TiRh2 (space group Cmmm, orthorhombic) was studied in GGA-PBEsol, where its volume equals 14.0 Å³ per atom.

Within DD-RSH-CAM+SOC, Cs4BeP2 (space group R-3m, rhombohedral) is found to have a calculated band gap of 2.27 eV.

Hf2PdN (space group R-3m, rhombohedral) was studied in r²SCAN+rVV10, where its formation energy equals -1.27 eV per atom.

Within GGA-PBEsol, NiCuAg3 (space group Cm, monoclinic) (at 8 GPa) (remark: without LO-TO splitting) is found to have a highest zone-center phonon of 228 cm⁻¹.

Within HSE, SrAgAsO4 (space group Cmcm, orthorhombic) (on the lattice of CaAgAsO4) is found to have a lowest optical phonon at the zone centre (negative if imaginary) of -39.16 cm⁻¹.

Within AM05, La3YO (space group Pm-3m, cubic) (at 2 GPa) is found to have a lowest optical phonon at the zone centre (negative if imaginary) of 91.67 cm⁻¹.

Within PET-OMat-S+D3(BJ) (machine-learned potential), CuPt-ordered InAlP2 (space group R3m, rhombohedral) (-1% biaxial strain in the (0001) plane) (remark: without LO-TO splitting) is found to have a highest zone-center phonon of 427 cm⁻¹.

Cu2InScSe3S (space group P1, triclinic) was studied in PET-MAD-S 1.6 (machine-learned potential), where its formation energy equals -0.89 eV per atom.

Hg2ZnSe3 (space group P3m1, trigonal) (at 4 GPa) was studied in GGA-PBEsol, where its lowest optical phonon at the zone centre (negative if imaginary) equals 12.41 cm⁻¹.

Mg2ZnN2 (space group I4/mmm, tetragonal) (at 8 GPa) was studied in r²SCAN, where its volume equals 11.2 Å³ per atom.

wurtz-stannite AgCd2GaSe4 was studied in MACE-MPA-0 (machine-learned potential), where its lowest optical phonon at the zone centre (negative if imaginary) equals 31.50 cm⁻¹.

Within vdW-DF3-opt2, Sc3SeS (space group P2/m, monoclinic) is found to have a calculated band gap of 0.00 eV.

Within GGA-PBEsol, Cs3Li3As2 (space group R-3m, rhombohedral) is found to have a volume of 32.8 Å³ per atom.

Within vdW-DF3-opt2, Cs2AgIrCl6 (space group Fm-3m, cubic) is found to have a lowest optical phonon at the zone centre (negative if imaginary) of 50.46 cm⁻¹.

CMo2 (space group P-3m1) was studied in HSE, where its volume equals 12.2 Å³ per atom.

Within r²SCAN, Fe3CoSn8 (space group P422, tetragonal) (remark: not the ground state) is found to have a density of 8.457 g/cm³, a mean distance to the nearest neighbour of 2.752 Å, a lattice constant a of 6.586 Å, a lattice constant c of 5.324 Å, a mean distance from Fe to its 10 nearest neighbours of 2.779 Å and a mean distance from Co to its 10 nearest neighbours of 2.770 Å.

TaNi2In (space group Fm-3m) was studied in SOGGA, where its volume equals 14.1 Å³ per atom.

Within r²SCAN, In2BN2P (space group Imm2) is found to have a density of 5.812 g/cm³, a mean distance to the nearest neighbour of 1.853 Å, a lattice constant a of 3.430 Å, a lattice constant b of 9.707 Å, a lattice constant c of 5.139 Å and a mean distance from the In site to its 3 nearest neighbours of 2.193 Å.

Within GGA-PBEsol, ZrTaWMo (space group Pm, monoclinic) is found to have a volume of 17.2 Å³ per atom.

Within GGA-PBEsol, Na2AcLuSe4 (space group P2/m, monoclinic) (remark: without LO-TO splitting) is found to have a highest zone-center phonon of 178 cm⁻¹.

Within HSE, CuYSe2 (space group P3m1, trigonal) is found to have a calculated band gap of 1.39 eV.

Within r²SCAN, SnSi3CGe3 (space group Pmm2, orthorhombic) (remark: without LO-TO splitting) is found to have a highest zone-center phonon of 715 cm⁻¹.

BaGa2PbO6 (space group R-3, rhombohedral) was studied in HISS, where its lowest optical phonon at the zone centre (negative if imaginary) equals 72.74 cm⁻¹.

KNbS2 (space group P-6m2, hexagonal) was studied in LDA, where its calculated band gap equals 0.79 eV.